First-principles data

According to PBEsol, tetragonal CuAu4Ni (P4/mmm) has a bulk elastic modulus of 179 GPa.

According to PET-OMat-S (machine-learned potential), orthorhombic AlCuLa (Imm2) has a θ_D from the mean sound velocity of 205.8 K.

At the HSE06 level, tetragonal RuCr4 (I4/m) (under biaxial strain of +2% in the (001) plane) shows a frequency of the lowest Γ-point optical mode (negative values denote imaginary frequencies) of 164.2 cm⁻¹.

According to rev-vdW-DF2, cubic PdAg3 (Pm-3m) (constrained to the Ag3Cu lattice) (remark: without LO-TO splitting) has a top zone-centre optical mode of 203 cm⁻¹.

According to LDA, orthorhombic ZnCdO2 (Pmc21) (remark: doubtful: the gap is so narrow that the bands may be crossed or inverted) has a calculated smallest direct gap of 0.127 eV.

At the PBEsol level, orthorhombic ZnPd2Cr (Fmmm) shows a net spin moment of 0.00 μ_B/atom.

At the PBEsol level, tetragonal ZnPd6Hf (P4/mmm) (under biaxial strain of +1.5% in the (001) plane) shows a volume of 15.0 Å3/atom.

According to PBEsol, tetragonal Ru2YGeSi (I4mm) (under biaxial strain of +2% in the (001) plane) has a volume of 17.1 Å3/atom.